[PBEsol] hexagonal LaNi3Cu2 [P6/mmm], (20-21) surface plane, spin polarisation off: WF = 3.9 eV
[r2SCAN+rVV10] rhombohedral Er2SnI2 [R-3m], (0001) surface plane (remark: 4f levels left out): electron affinity (semilocal DFT) = 4.00 eV, ionisation potential from a semi-local functional = 4.06 eV
[r²SCAN] triclinic Mg8ZnN6 [P-1]: ρ = 3.05 g/cm³, energy relative to competing phases = 78 meV/atom, energy of cohesion = 3.69 eV/atom
[the study of a defect in HSE06 (with r2SCAN's lattice and size correction)] moganite (SiO2), Sb-for-Si substitution (Sb_Si): donor ionisation energy E_C − E_D calculated with HSE06 = 4.22 eV, acceptor transition level of the defect above the valence band maximum (HSE06) = 4.36 eV, depth of the deepest CTL from the closest band edge (HSE06 hybrid functional) = 3.59 eV
[r²SCAN] orthorhombic La3Cu4Si4 [Immm]: formation enthalpy = -0.7 eV/atom
[HSE06] Mg4ZnO5 [R-3m]: theoretical bandgap = 5.3 eV
[r2SCAN+rVV10] rhombohedral Sc4C2S [R-3m]: V/N = 16 A^3/atom
[r²SCAN] δ′-Ti2N, (100) surface plane, slab: large: ΔE_C* (r2SCAN) = -0.97 eV
[r²SCAN] tetragonal FePd6Au [P4/mmm], (113) surface plane: WF = 5.0 eV
[r2SCAN+rVV10] cubic CuIn31P32 [P-43m]: V/N = 25 A^3/atom
[r2SCAN+rVV10] orthorhombic HoMnO3: vertical energy gap from the conduction band edge to the next band up = 0.93 eV, closest approach in energy of the top valence band to the next lower band around the VBM = 0.16 eV, m_h* along the lightest direction = 1.97 m_e, hole effective mass in the heaviest direction = 2.29 m_e, energy separation between the VBM and the opposite-spin valence band edge = 0.00 eV, vertical energy spacing from the valence band edge to the next band below = 0.58 eV
[r²SCAN] monoclinic Hf2Ni3Cu4 [C2/m]: ρ = 11.17 g/cm³, energy relative to competing phases = -9 meV/atom, energy of cohesion = 5.01 eV/atom, density of states at the Fermi level = 0.36 per eV per atom